{"formula": "single Mn adatom on Ti(0001) with both in-plane lattice constants reduced by 3%", "xc": "RPBE", "remark": "not checked against measurements; the adatom is metastable, as it's lower once it enters or rearranges the surface; probably depends on the cell's size; functionals disagree on its spin; the clean slab's structure differs between functionals", "E_a for hopping along the fast-diffusion direction [eV]": 0.011}
{"formula": "Si adatom on Al(110)", "xc": "GGA-PBEsol", "remark": "the same calculation in r2SCAN+rVV10 missed its lab check on barriers", "E_a for hopping along the fast-diffusion direction [eV]": 0.759, "ΔE_hop, second easiest direction [eV]": 0.987, "E_a (exchange mechanism, adatom with surface atom) [eV]": 0.833}
{"formula": "Zr adatom on Pd(100)", "xc": "RPBE", "remark": "the same calculation in r2SCAN+rVV10 missed its lab check on barriers; the program warned about an electronic state; the slab's magnetism may be an artefact", "E_a for hopping along the fast-diffusion direction [eV]": 1.192, "E_a (exchange mechanism, adatom with surface atom) [eV]": 0.376}
{"formula": "H adatom on Ag(100)", "xc": "GGA-PBEsol", "remark": "the same calculation in r2SCAN+rVV10 missed its lab check on barriers", "E_a for hopping along the fast-diffusion direction [eV]": 0.114}
{"formula": "a single Sb adatom on bare Si(100), with buckled dimers (p(2×2))", "xc": "r2SCAN+rVV10", "remark": "this method missed its lab check on barriers; the adatom is metastable, as it's lower once it enters or rearranges the surface; may depend on the cell and k-mesh", "E_a for hopping along the fast-diffusion direction [eV]": 0.451}
{"formula": "single Ti adatom on Cu(110) with both in-plane lattice constants reduced by 1.5%", "xc": "RPBE", "remark": "not checked against measurements", "E_a for hopping along the fast-diffusion direction [eV]": 0.154, "ΔE_hop, second easiest direction [eV]": 1.458, "E_a (exchange mechanism, adatom with surface atom) [eV]": 0.147}
{"formula": "lone sulfur adatom on monolayer WSe2", "xc": "r2SCAN+rVV10", "remark": "this method missed its lab check on barriers; the search for paths was incomplete; a saddle lies slightly off the traced path; assumes that the spin changes freely along the path", "E_a for hopping along the fast-diffusion direction [eV]": 1.199}
{"formula": "single Au adatom on bare rutile TiO2(110)", "xc": "GGA-PBEsol", "remark": "the same calculation in r2SCAN+rVV10 missed its lab check on barriers; depends on the slab's thickness", "E_a for hopping along the fast-diffusion direction [eV]": 0.213}
{"formula": "lone rhenium adatom on monolayer MoTe2", "xc": "GGA-PBEsol", "remark": "the same calculation in r2SCAN+rVV10 missed its lab check on barriers; the adatom is metastable, as it's lower once it enters or rearranges the surface; it may sink or react before it hops; assumes that the spin changes freely along the path", "E_a for hopping along the fast-diffusion direction [eV]": 1.129}
{"formula": "In adatom on Pt(100)", "xc": "r2SCAN+rVV10", "remark": "this method missed its lab check on barriers", "E_a for hopping along the fast-diffusion direction [eV]": 0.689, "E_a (exchange mechanism, adatom with surface atom) [eV]": 0.656}
{"formula": "isolated manganese adatom on the (110) surface of molybdenum subjected to 1.5% tensile biaxial strain", "xc": "GGA-PBEsol", "remark": "not checked against measurements", "E_a for hopping along the fast-diffusion direction [eV]": 0.310}
{"formula": "Ni adatom on Ru(10-10)", "xc": "GGA-PBEsol", "remark": "the same calculation in r2SCAN+rVV10 missed its lab check on barriers", "E_a for hopping along the fast-diffusion direction [eV]": 0.376, "ΔE_hop, second easiest direction [eV]": 1.091}
{"formula": "single Mn adatom on W(110) with both in-plane lattice constants reduced by 3%", "xc": "RPBE", "remark": "not checked against measurements", "E_a for hopping along the fast-diffusion direction [eV]": 0.336}
{"formula": "B adatom on Au(111)", "xc": "RPBE", "remark": "the same calculation in r2SCAN+rVV10 missed its lab check on barriers", "E_a for hopping along the fast-diffusion direction [eV]": 0.088}
{"formula": "isolated platinum adatom on the (110) surface of tantalum subjected to 1.5% tensile biaxial strain", "xc": "RPBE", "remark": "not checked against measurements", "E_a for hopping along the fast-diffusion direction [eV]": 0.622}
{"formula": "W adatom on Zn(0001)", "xc": "GGA-PBEsol", "remark": "the same calculation in r2SCAN+rVV10 missed its lab check on barriers", "E_a for hopping along the fast-diffusion direction [eV]": 1.090}
{"formula": "Cu adatom on V(110)", "xc": "RPBE", "remark": "the same calculation in r2SCAN+rVV10 missed its lab check on barriers; the slab's magnetism may be an artefact", "E_a for hopping along the fast-diffusion direction [eV]": 0.191}
{"formula": "single boron adatom on the clean (001) face of tetragonal W2N isostructural with β-Mo2N", "xc": "r2SCAN+rVV10", "remark": "this method missed its lab check on barriers; the adatom is metastable, as it's lower once it enters or rearranges the surface; it may sink or react before it hops; the slab's magnetism may be an artefact; the surface is metastable, as it has a lower form", "E_a for hopping along the fast-diffusion direction [eV]": 2.339}
{"formula": "a single S adatom on bare AlN(10-10)", "xc": "r2SCAN+rVV10", "remark": "this method missed its lab check on barriers", "E_a for hopping along the fast-diffusion direction [eV]": 1.451, "ΔE_hop, second easiest direction [eV]": 1.479}
{"formula": "a single In adatom on θ-TaN(0001), with a full layer of NH in the places of the next N", "xc": "rev-vdW-DF2", "remark": "the same calculation in r2SCAN+rVV10 missed its lab check on barriers; an idealized termination", "E_a for hopping along the fast-diffusion direction [eV]": 0.099}
{"formula": "C adatom on Rh(100)", "xc": "RPBE", "remark": "the same calculation in r2SCAN+rVV10 missed its lab check on barriers", "E_a for hopping along the fast-diffusion direction [eV]": 1.332}
{"formula": "a single Mo adatom on Ir(111) with a quarter monolayer of C", "xc": "r2SCAN+rVV10", "remark": "not checked against measurements; the search for paths was incomplete; a lower route may have been missed; the added element's arrangement is assumed", "E_a for hopping along the fast-diffusion direction [eV]": 1.644}
{"formula": "single Zr adatom on clean ZrN(100)", "xc": "rev-vdW-DF2", "remark": "the same calculation in r2SCAN+rVV10 missed its lab check on barriers; the program warned about an electronic state", "E_a for hopping along the fast-diffusion direction [eV]": 0.760}
{"formula": "single Zr adatom on clean TiC(100)", "xc": "RPBE", "remark": "the same calculation in r2SCAN+rVV10 missed its lab check on barriers", "E_a for hopping along the fast-diffusion direction [eV]": 0.571}
{"formula": "Au adatom on single-layer 1T-PtSe2", "xc": "HSE06//r2SCAN+rVV10", "remark": "the same calculation in r2SCAN+rVV10 missed its lab check on barriers; the program warned about an electronic state; may depend on the cell and k-mesh", "E_a for hopping along the fast-diffusion direction [eV]": 0.199}
{"formula": "single Ti adatom on monolayer h-BN under 1.5% of biaxial tension", "xc": "HSE06//r2SCAN+rVV10", "remark": "the same calculation in r2SCAN+rVV10 missed its lab check on barriers", "E_a for hopping along the fast-diffusion direction [eV]": 0.186}
{"formula": "Pd adatom on single-layer 1T-SnS2", "xc": "rev-vdW-DF2", "remark": "the same calculation in r2SCAN+rVV10 missed its lab check on barriers", "E_a for hopping along the fast-diffusion direction [eV]": 0.912}
{"formula": "isolated N atom adsorbed on bare α-SiO2(0001) terminated by Si–O–Si siloxane bridges", "xc": "GGA-PBEsol", "remark": "the same calculation in r2SCAN+rVV10 missed its lab check on barriers; the adatom is metastable, as it's lower once it enters or rearranges the surface", "E_a for hopping along the fast-diffusion direction [eV]": 0.000, "ΔE_hop, second easiest direction [eV]": 0.005}
{"formula": "O adatom on Hf(0001)", "xc": "r2SCAN+rVV10", "remark": "this method missed its lab check on barriers; the slab's magnetism may be an artefact", "E_a for hopping along the fast-diffusion direction [eV]": 0.923}
{"formula": "single Ni adatom on clean MgO(100)", "xc": "r2SCAN+rVV10", "remark": "this method missed its lab check on barriers; the search for paths was incomplete; assumes that the spin changes freely along the path", "E_a for hopping along the fast-diffusion direction [eV]": 0.337}
{"formula": "single Pb adatom on clean TaC(100)", "xc": "r2SCAN+rVV10", "remark": "this method missed its lab check on barriers", "E_a for hopping along the fast-diffusion direction [eV]": 0.475}
{"formula": "lone antimony adatom on otherwise adsorbate-free β-Mo2N(001)", "xc": "RPBE", "remark": "the same calculation in r2SCAN+rVV10 missed its lab check on barriers", "E_a for hopping along the fast-diffusion direction [eV]": 1.643}